Y2Zn2Pb in P4/mbm by vdW-DF-cx -> calculated band gap 0.00 eV
Y₈C₂BiPb₃ in Amm2, orthorhombic, -0.8% biaxial strain in the (001) plane by hybrid DFT (HSE06) -> calculated band gap 0.00 eV